Compound  Space group  Theory  Remark  Result
rhombohedral YGaO₃  R-3m, rhombohedral  the learned potential PET-MAD, at its own relaxed structure and not DFT's  -  volume in a learned potential, at its own relaxed structure 12.88 Å³ per atom; formation energy in a learned potential, at its own relaxed structures -2.899 eV per atom; energy above rivals in a learned potential, at its own relaxed structures 146 meV per atom
monoclinic Sc₂RhO₅  Cc, monoclinic  DFT-HSE06  the magnetic order is undecided  magnetic moment 0.1 μB per atom
Ni2AuF6  P21/c  DFT-HSE06  -  mean altermagnetic splitting in HSE06 0.028 eV
orthorhombic MgCo₂O₃  Cmc2₁, orthorhombic  DFT-HSE06  -  calculated band gap 2.8 eV
tetragonal Ag₂AlBO₄  P-42m, tetragonal  DFT-r2SCAN  -  density 6.10 g/cm³; energy above competing phases 149 meV/atom; cohesive energy 5.15 eV/atom
hexagonal Y₂Si  P-62m, hexagonal  DFT-r2SCAN  -  volume 25 Å³ per atom
Ba3Fe2Sc2Nb2As2N6S  I4/mmm  DFT-r2SCAN  -  density 5.55 g/cm³; cohesive energy 5.34 eV/atom; states at Fermi level 0.075 per eV per atom
tetragonal ScHf₂TiGe₂  P-4m2, tetragonal  DFT-r2SCAN  -  largest atomic moment 1.06 μB; magnetisation 0.00 T; size of the spin polarisation at Fermi level 0.00 %; lead of parallel spins over the best other order -44 meV per magnetic atom
VWSn2  I4mm  DFT-r2SCAN  the magnetic order is undecided  largest atomic moment 0.53 μB; magnetisation 0.00 T; size of the spin polarisation at Fermi level 0.00 %; lead of parallel spins over the best other order -1 meV per magnetic atom
orthorhombic SiSe₄  Iba2, orthorhombic  r2SCAN+rVV10  -  volume 29 Å³ per atom
ScWAs3  C2/m  r2SCAN+rVV10  -  magnetic moment 0.0 μB per atom
K2RhO3  Immm  DFT-r2SCAN  -  shear modulus 27 GPa; Young's modulus 70 GPa
orthorhombic Ba₃MgMn₆Cu₂As₆Te₂  Imm2, orthorhombic  HSEsol  -  formation energy -0.9 eV per atom
tetragonal ZnPd₂SiO₅  I-42d, tetragonal  DFT-r2SCAN  -  formation energy -1.6 eV per atom
rhombohedral GeBi₂Po₂Te₂  R-3m, rhombohedral  r2SCAN+D4  -  formation energy -0.1 eV per atom
monoclinic ZnGa₂TiO₆  Cm, monoclinic  DFT-r2SCAN  -  formation energy -2.4 eV per atom
ClF5  Cmc21  DFT-HSE06  -  calculated band gap 5.4 eV
monoclinic K₃Sr₅Nb₄V₄O₂₄  C2, monoclinic  DFT-r2SCAN  -  magnetic moment 0.0 μB per atom
SnV7(BO3)8  R-3  r2SCAN+U  -  bulk modulus 194 GPa
tetragonal KMnO₂  I-42d, tetragonal  DFT-r2SCAN  -  shear modulus 35 GPa; Young's modulus 88 GPa
SrCaCl4F16  P422  r2SCAN+rVV10  -  bulk modulus 18 GPa
monoclinic HgGeSe  P2₁/m, monoclinic  r2SCAN+rVV10  -  formation energy -0.1 eV per atom
Mn2HfSe4  P2/c  r2SCAN+rVV10  -  largest atomic moment 4.30 μB; magnetisation 0.00 T; lead of parallel spins over the best other order -131 meV per magnetic atom
monoclinic Sr₃Nb₂As₄  C2/c, monoclinic  DFT-r2SCAN  -  largest atomic moment 0.48 μB; magnetisation 0.09 T; size of the spin polarisation at Fermi level 43 %; lead of parallel spins over the best other order 4 meV per magnetic atom